Calculated properties

- Pd3AuNb2Te12 in #6: r²SCAN+rVV10 formation energy per atom -0.33 eV/atom